Simulation summary

HSE06 (partly with r²SCAN force constants) + T-matrix and Boltzmann transport run on C [Fd-3m], Cl on a lattice site (Cl_{C}), charge +2, 1 unpaired electron, no free-carrier scattering, 1e20 defects/cm³ (remark: the same calculation in r2SCAN missed its lab check on dopants that give free carriers; leaves out scattering by the defect's spin or reorientation; from a small supercell, whose images affect the defect strongly; the force constants are rough) finished: LTC at room temperature with the defect modelled solely by its mass difference ΔM = 991 W/m-K, lattice thermal conductivity at room temperature with defect scattering from force-constant changes only = 692 W/m-K
optB86b-vdW run on antiparallel HfS2 homobilayer switching from AbC AcB to AbC BaC stacking by interlayer sliding, under a vertical pressure of 1 GPa, sites lettered from the bottom, anions in capitals (remark: the same calculation in r2SCAN+rVV10 missed its lab check; sensitive to the choice of valence shells) finished: width of a shear stacking boundary according to the Frenkel-Kontorova model = 3.95 nm
r²SCAN + T-matrix and Boltzmann transport run on Si, Hf on a lattice site (Hf_{Si}), neutral, Hf relaxed off the site, 1e20 defects/cm³ (remark: this method missed its lab check) finished: lattice thermal conductivity κL at room temperature for a boundary mean free path of 20 nm = 11.5 W/m-K, lattice thermal conductivity κL at room temperature for a boundary mean free path of 100 nm = 19.2 W/m-K, lattice thermal conductivity κL at room temperature for a boundary mean free path of 1000 nm = 25.1 W/m-K
r²SCAN run on asymmetric 61.9° grain boundary (1 -5 5)/(-7 -1 1) (Σ17) in fluorite PtAl2 (remark: not checked against measurements; may depend on the cell's size) finished: grain boundary energy per unit area = 0.79 J/m²
HSE06 run on β-Si3N4, Ti atom occupying a Si lattice site (Ti_{Si}), charge -2, spin 1, about Cs symmetry, nucleus: Ti with 5 N at 1.96 to 2.67 Å, part of the defect and with the most spin (remark: not checked against measurements; the sign means little, as η is near 1) finished: ⁴⁷Ti quadrupolar coupling constant = -28.7 MHz, η = 0.91
HSE06 on r²SCAN geometries run on non-crystalline InGaZnO4, O atom (bonded to 2 In and 2 Zn; 2.63 Å from the defect) at an O vacancy holding two H (charge 0; as two H on metals; the missing O was bonded to 1 In and 2 Ga; nearest metals Ga at 2.0 Å, Ga at 2.0 Å, In at 2.4 Å, Zn at 2.9 Å and Zn at 3.0 Å) (remark: such values missed their lab check; a learned potential made the glass) finished: ¹⁷O quadrupole coupling C_Q (eQV_zz/h) = 1.86 MHz
PBEsol run on Th segregated at the Σ5 (310)[001] symmetric tilt grain boundary in fcc Ir, one solute atom per 0.94 nm² (remark: only its sign in r2SCAN was checked against measurements) finished: ΔW_sep per solute atom (Rice-Wang), solute at the most stable site of either fracture surface, negative for embrittlement = -1.40 eV
harmonic transition-state theory on r²SCAN+rVV10//rev-vdW-DF2 run on Rh(acac)(CO)* dissociation on Rh(211) (forming Rh(CO)* + acac*), acac: acetylacetonate (remark: the same calculation in rev-vdW-DF2 missed its lab check on barriers; the slab's lower magnetic state isn't used) finished: log10 of the forward rate constant in s⁻¹ at 200 °C = 8.2, log10 of the forward rate constant in s⁻¹ at 300 °C = 8.9, log10 of the forward rate constant in s⁻¹ at 400 °C = 9.3, common logarithm of the rate constant of the back reaction in s⁻¹ per site, at 300 °C and unit coverages = 7.8
transition-state theory on rev-vdW-DF2//r²SCAN+rVV10 run on bare W(110) surface, tetrakis(dimethylamido)zirconium adsorbed on a full inhibitor layer of bis(dimethylamino)dimethylsilane (bound by SiMe2(NMe2)2 → SiC4H12N* + C2H6N*; 1.3 per nm²), 1.48 nm² cell, gas at 10 Pa (remark: not checked against measurements; with estimated vibrations) finished: log10 of the equilibrium fractional coverage by the intact molecule at 250 °C, ignoring reactions = -9.5
r²SCAN-D4/SMD//B3LYP-D4 with no outer waters run on aqueous conversion of [Fe(H3SiO4)(H2O)5]⁺ (octahedral, quintet, ligand bound by 1 O, protonated at O ×3) to [Fe(H3SiO4)(H2O)4]⁺ (trigonal bipyramidal, quintet, ligand bound by 1 O, protonated at O ×3), balanced by liquid water; ligand, in any protonation state: silicate (remark: not checked against measurements) finished: standard Gibbs energy difference (products − reactants) at 25 °C = 5.0 kJ/mol
ωB97M-V//ωB97X-D3(BJ) run on the gas-phase dissociation OsOF3⁺ → OsOF2 + F⁺ (remark: not checked against measurements) finished: energy change on dissociation at 0 K = 10.24 eV
rev-vdW-DF2//r²SCAN+rVV10 run on COS adsorbed on hydroxylated α-cristobalite SiO2(101) with 4.9 single Si–OH groups per nm², coverage 0.61 per nm², intact (remark: the same calculation in r2SCAN+rVV10 missed its lab check) finished: adsorbate binding energy Eb (more negative = stronger binding) = -0.27 eV
r²SCAN+rVV10//rev-vdW-DF2 run on CH3C(O)NC adsorbed on Cu(111) (remark: the same calculation in rev-vdW-DF2 missed its lab check) finished: ΔE_form (ref. CH4(g), NH3(g), H2O(g), H2(g)) = 5.21 eV
r²SCAN run on a-InGaZnO (In:Ga:Zn = 1:3:6), Zn atom (bonded to 4 O; 2.52 Å from the defect) at an O vacancy holding two H (charge +2; as one H on metal and a hydroxyl; the missing O was bonded to 1 Ga and 3 Zn; nearest metals Ga at 1.8 Å, Zn at 2.1 Å, Zn at 2.3 Å, Zn at 2.8 Å and Zn at 3.3 Å) (remark: not checked against measurements; a learned potential made the glass; the structure isn't a minimum in HSE06; without the cell's charged background, about 0.2 eV higher per unit of positive charge; with the core hole its sign may differ) finished: initial-state ΔBE(Zn 1s) vs. the Zn mean in the defect-free film = -0.02 eV, Zn 1s BE shift (initial state only, same atom, defective minus pristine) = 0.25 eV
RPBE run on N1 Zr1 [Fm-3m], in shear on (001) along [110], other stresses relaxed (remark: not checked against measurements) finished: engineering shear strain γ at the ideal shear strength = 28 %
transition-state theory on RPBE//r²SCAN+rVV10 run on H-covered Si(001)-2×1, with its top three layers of Ge, reaction H* + H* → H2(g) (recombinative desorption) at the two atoms of one dimer (Ge-H and Ge-H), 2.36 nm² cell (remark: r2SCAN+rVV10 missed its lab check on barriers; a higher saddle may lie on the way; other bonds change too; the surface rearranged as it relaxed) finished: log k (base 10, s⁻¹), 400 °C = -0.8, log k (base 10, s⁻¹), 600 °C = 2.6, log k (base 10, s⁻¹), 800 °C = 4.7, log k (base 10, s⁻¹), 1000 °C = 6.1
r²SCAN run on alpha-Al2O3 [R-3c], Se atom occupying an O lattice site (Se_{O}), net spin 1 μB at charge +3 and 0 μB at charge +2, in a metastable form at charge +3 and +2 (remark: one charge is never the lowest (negative U)) finished: mass-weighted lattice relaxation ΔQ between the +3 and +2 charge states = 8.56 amu^½ Å, maximum displacement of any atom between the q = +3 and q = +2 geometries = 0.96 angstrom
ωB97M-V/C-PCM//B3LYP-D4 run on cleavage of the Ge–O bond by aqueous F⁻ in the Ge(OH)3-OGeH3 cluster model of GeO2, 3 further explicit waters, etchant at 1 mol/L, associative path (remark: this method missed its lab check) finished: ΔG‡ at 25 °C (maximum rise in G from the reactants or any prior minimum) = 62.2 kJ/mol, per-bond log10 TST rate (rate in s⁻¹) for 1 M etchant at T = 25 °C = 1.9
ωB97M-V//r²SCAN+rVV10 run on fluorinated wurtzite ZnO(10-10), with 11.9 F per nm², reaction Zn* + 2 F* + SiCl4(g) → Zn vacancy + ZnFCl(g) + SiFCl3(g) at a top Zn atom (originally bonded to 4 F and 1 O), 1.34 nm² cell (remark: r2SCAN+rVV10 missed its lab check on which materials etch; the surface is metastable, as it has a lower form) finished: energy change of the overall reaction per etched atom = 1.47 eV
HSE06 on r²SCAN+rVV10 geometries run on planar-constrained hexagonal h-GaN doped with Si on 12.5% of cation sites and charge-balanced by 4.17% cation vacancies, stress-free, one quasi-random Ga40Si6N48 cell (remark: this method missed its lab check) finished: calculated VBM–CBM gap (counting any defect levels) = 2.86 eV
PBEsol ΔSCF on r²SCAN+rVV10 geometries run on surface-hydroxylated m-HfO2(-111) (2.3 OH_t and 2.3 OH_br per nm²), C atom (bonded to 3 C and Ru; one of 2 alike) of intact adsorbed tricarbonyl(2,3-dimethylbutadiene)ruthenium, coverage 0.76 per nm² (remark: its lab check passed, but had no case like this) finished: BE(C 1s) relative to E_vac of the surface prior to adsorption (single-line experimental calibration) = 290.94 eV
ωB97M-V//ωB97X-D3(BJ) run on gas-phase dissociation GaH2Et⁻ → GaHEt⁻ + H (remark: not checked against measurements) finished: energy change on dissociation at 0 K = 2.42 eV
RPBE ΔSCF on r²SCAN+rVV10 geometries run on bare RuAl (110) substrate, F atom (bonded to N; one of 3 alike) of intact adsorbed NF3, coverage 1.00 per nm² (remark: not checked against measurements; at best metastable, as a reacted form is lower) finished: chemical shift of the fluorine 1s binding energy relative to fluorine bonded to nitrogen in NF3 vapour, corrected by adding the work function of the adsorbate-free surface = -4.90 eV
r²SCAN-D4//ωB97X-D3(BJ) run on RuO2(OH) → RuO2 + OH (gas phase) (remark: not checked against measurements) finished: bond dissociation energy at 0 K = 3.78 eV
PBEsol run on Hf0.5Zr0.5O2:Sn (Pca2₁, Sn on 6.25% of cation sites), stress-free, one quasi-random Hf15Zr15Sn2O64 cell, single domain, axis 1 the long one and 3 along the polarization as counted from fluorite (remark: not checked against measurements) finished: piezoelectric tensor component d33 = -2.7 pm/V, piezoelectric tensor component d31 = -4.3 pm/V, piezoelectric tensor component d32 = -2.1 pm/V, piezoelectric tensor component d15 = -3.9 pm/V, piezoelectric tensor component d24 = 7.4 pm/V, clamped-film piezoelectric coefficient d33,f along c = -4.56 pm/V
DD-PBE0 on r²SCAN geometries run on extra calcium atom in a bond-switched, ordinary-density glassy SiO2 model, charge 0, mean over cells' lowest sites (remark: not checked against measurements; the glass is a bond-switching model) finished: solution energy relative to a free Ca atom = -2.05 eV
r²SCAN+rVV10 run on bare Ru(0001), trimethoxy(propyl)silane adsorbed, 1.01 nm² cell finished: shortest oxygen–ruthenium distance, from the molecule to the surface = 2.26 angstrom, net Bader charge of the adsorbed molecule = -0.05 e
r²SCAN+rVV10 run on freestanding (001)-oriented antipolar Pbca Hf0.5Zr0.5O2 thin film with a thickness of 6 cation layers, indexed on a 10.0 × 5.2 × 5.1 Å cell, Hf and Zr in alternate planes, with 5 H2O taken up on each face per 53 Å² cell (remark: not checked against measurements) finished: average bond length in cation layer 1 from the surface (averaged over both surfaces) = 2.138 angstrom, average bond length in cation layer 2 from the surface (averaged over both surfaces) = 2.141 angstrom, average bond length in cation layer 3 from the surface (averaged over both surfaces) = 2.141 angstrom
r²SCAN+rVV10 run on antipolar orthorhombic ZrO2 (Pbca) with 3.12% of the cations replaced by Nb and 1.56% of the anions by N, stress-free, one quasi-random Zr31NbO63N cell finished: effective number of nearest neighbors of Nb = 5.8, mean Nb bond length = 2.050 angstrom, effective number of nearest neighbors of Zr = 6.8, mean Zr bond length = 2.150 angstrom, effective number of nearest neighbors of O = 3.5, mean O bond length = 2.147 angstrom
transition-state theory on r²SCAN+rVV10 run on bare Mo(110) surface, reaction MoCp2H2 → MoH(C5H5)2* + H* (MoCp2H2 = bis(cyclopentadienyl)dihydridomolybdenum) at a full inhibitor layer of acetic acid (bound by AcOH → C2H3O* + O* + ½ H2; 3.9 per nm²), 1.54 nm² cell, gas at 10 Pa (remark: not checked against measurements; a higher saddle may lie on the way; a spectator ligand has slipped on or left its metal; with estimated vibrations) finished: Arrhenius activation energy for reaction from the adsorbed state (250 °C) = 0.10 eV, lg(A/s⁻¹) for the forward reaction of the adsorbed reactant, T = 250 °C = 13.1, log10(k/s⁻¹) from the adsorbed state at 250 °C = 12.1, log10 of the reverse rate constant in s⁻¹ at 250 °C = 8.6, lg of the reactive collision probability at the surface at 250 °C = -3.5
harmonic transition-state theory on RPBE//rev-vdW-DF2 run on surface reaction MoO2(NH)Cl2(ads) → MoO2Cl2(ads) + NH(ads) on Mo/N-terminated β-Mo2N(001) finished: log10 of the forward rate constant in s⁻¹ at 200 °C = -4.6, log10 of the forward rate constant in s⁻¹ at 300 °C = -1.5, log10 of the forward rate constant in s⁻¹ at 400 °C = 0.6, common logarithm of the rate constant of the back reaction in s⁻¹ per site, at 300 °C and unit coverages = -10.5
ωB97M-V//ωB97X-D3(BJ) run on splitting of a free BCl(AsH3) molecule into neutral B(AsH3) and Cl fragments (remark: not checked against measurements; the neutral has a lower form) finished: bond dissociation energy at 0 K = 5.18 eV